Simulation summary

Formula	Symmetry	System	Functional	Remark	Result	experiment
MoRhCoCu	F-43m	-	DFT (PBEsol)	not the ground state	volume 12.7 Å³/atom	-
rhombohedral Ta7Pt6	No. 166	under uniaxial strain of -0.5% in the [11-20] direction	EAM (force field)	-	volume 17.3 Å³/atom	-
orthorhombic CdHgZn2S4	No. 39	-	PBEsol+D3(BJ)	doubtful: it includes the strain energy of another functional's geometry	configurational energy (I-4 ordering taken as zero) 4.311 meV/atom	-
monoclinic Mg2HgZnS4	No. 8	-	DD-RSH-CAM	-	absorption edge at α = 10 μm⁻¹ 3.683 eV; reflectance R at λ = 589 nm 14.88 %; real part of the complex refractive index at 589 nm 2.256; extinction coefficient at 589 nm 0.000; real part of the complex refractive index at 193 nm 2.502; extinction coefficient at 193 nm 0.528	-
monoclinic NbVO5	No. 9	+3% axial strain along [010] at fixed cross-section	DFT (PBEsol)	doubtful	m_e* 1.67 mₑ	-
orthorhombic CH4N2Se	No. 26	under 3 GPa	HSE06+D3	-	calculated energy gap 3.75 eV	-
monoclinic vanadia	No. 15	using the Ta2O5 cell parameters	sX-LDA	-	calculated energy gap 2.39 eV	unstrained V2O5 (Pmmn): band gap 2.34 eV
tetragonal Au2SnSb	No. 123	-	optB88-vdW	without LO-TO splitting	highest phonon wavenumber at q = 0 (without LO–TO splitting) 135 1/cm	-
orthorhombic Hf4Zr2FeAs2	No. 38	under uniaxial strain of -1% in the [010] direction	DFT (r2SCAN)	-	longest Zr–neighbour distance in the first coordination sphere 2.555 Å; average transverse strain 0.325 %	-
Rh7Au	Fm-3m	-	HSE12s	-	average DOS within approximately ±0.2 eV of the Fermi level 1.035 states/eV per atom; G_H 118.3 GPa; VRH Young's modulus 309.5 GPa; C11 404.2 GPa; C12 199.9 GPa; C44 130.6 GPa	-
C	R-3m	+1.2% shear strain between [1-100] and [11-20]	GFN1-xTB (tight binding)	doubtful: the cell may not be fully relaxed	E(ε) − E(0) 1.601 meV/atom; shear stress 4.942 GPa	-
monoclinic Ge4Se3Te	No. 6	-	optPBE-vdW	-	hole effective mass (harmonic mean over directions) 0.457 mₑ	-
monoclinic Ge2SeTe	No. 11	strained +3.38% in shear between [100] and [010]	r2SCAN+rVV10	-	E(ε) − E(0) 4.712 meV/atom; shear stress 1.720 GPa	-
Nb4Al	Fmmm	-1.5% uniaxial strain along [001]	DFT (r2SCAN)	-	volume 17.4 Å³/atom	-
orthorhombic CoPt3Ni2Si3	No. 44	under uniaxial strain of +0.5% in the [001] direction	DFT (r2SCAN)	-	cell length a 2.861 Å; b-axis lattice constant 4.254 Å; unit cell dimension c 19.79 Å; ρ 11.66 g/cm^3; nearest-neighbor distance averaged over all atoms 2.344 Å; minimum distance from Ni to its nearest neighbors 2.239 Å	-
tetragonal MgCdO2	No. 123	-	DFT (r2SCAN)	-	K_0 156 GPa	-
rhombohedral MgSn2Bi2	No. 166	-	OFR2	-	formation energy per atom -0.01 eV per atom	-
monoclinic AuAgS4	No. 13	biaxially strained by +1% in the (001) plane	B1WC	-	calculated energy gap 1.33 eV	-
monoclinic Cs2SnIClBr2	No. 6	-	hybrid DFT (HSE06)	-	ρ 3.431 g/cm^3; nearest-neighbor distance averaged over all atoms 3.075 Å; cell length a 8.580 Å; b-axis lattice constant 4.669 Å; unit cell dimension c 8.579 Å; lattice angle β of the conventional cell 95.64 degrees	-
V4Mo3Cu	P4/mmm	-	WC	-	average DOS within approximately ±0.2 eV of the Fermi level 1.033 states/eV per atom	-
rhombohedral Ti2Pt3Rh3	No. 166	-	PET-OMat-S (machine-learned potential)	-	C44 126.5 GPa; Poisson's ratio from the Hill-averaged bulk and shear moduli 0.256; polycrystalline longitudinal sound velocity 5.484 km s⁻¹; transverse acoustic velocity v_T in polycrystalline form 3.140 km s⁻¹; elastic-constant Debye temperature T_D 423.7 K	-
Nb2C	P-3m1	-1% biaxial strain in the (11-20) plane	HSEsol	-	average DOS within approximately ±0.2 eV of the Fermi level 0.234 states/eV per atom; mean Fermi speed 3.960 10⁵ m/s; E(ε) − E(0) 4.180 meV/atom; mean in-plane normal stress in the tension-positive convention -5.191 GPa	-
cubic YMgAl4	No. 216	using the CaMgAl4 cell parameters	DFT (r2SCAN)	-	average DOS within approximately ±0.2 eV of the Fermi level 0.630 states/eV per atom	-
orthorhombic Zn2GaIn	No. 51	using the Zn2GaAl cell parameters	DFT (r2SCAN)	-	average DOS within approximately ±0.2 eV of the Fermi level 0.271 states/eV per atom	-
NiAs-type magnesium telluride	-	-	hybrid DFT (HSE06)	-	calculated minimum vertical band gap 2.711 eV	MgTe (zincblende, F-43m): band gap 3.4 eV (direct, low temperature)
orthorhombic TaCrIrNi	No. 47	-	DFT (r2SCAN)	-	calculated energy gap 0.00 eV	-
monoclinic MgSn2Se3	No. 15	-	CAM-B3LYP	doubtful: it includes the strain energy of another functional's geometry	configurational energy (Immm ordering taken as zero) 4.474 meV/atom	-
CdHg3S4	P-43m	+3% biaxial strain in the (110) plane	DFT (PBEsol)	-	E(ε) − E(0) 11.83 meV/atom; mean in-plane normal stress in the tension-positive convention 2.584 GPa	-
trigonal GeSi5	No. 156	using the SnSi5 cell parameters	DFT (r2SCAN)	-	nearest-neighbor distance averaged over all atoms 2.430 Å; average distance from the Ge site to its 4 nearest neighbors 2.453 Å	-
trigonal SrCa3Cu4	No. 156	+2% axial strain along [1-100] at fixed cross-section	DFT (PBEsol)	-	average DOS within approximately ±0.2 eV of the Fermi level 0.542 states/eV per atom; E(ε) − E(0) 2.415 meV/atom; applied uniaxial stress (σ > 0 for tension) 1.354 GPa	-
tetragonal Rb2GeBr2I2	No. 139	biaxially strained by +2% in the (001) plane	hybrid DFT (HSE06)	-	cell length a 5.647 Å; unit cell dimension c 18.31 Å; ρ 3.740 g/cm^3; nearest-neighbor distance averaged over all atoms 3.129 Å; minimum distance from Ge to its nearest neighbors 2.823 Å; longest Ge–neighbour distance in the first coordination sphere 2.991 Å	-
hexagonal Ti2WCu6	No. 191	-	DFT (PBEsol)	-	calculated energy gap 0.00 eV	-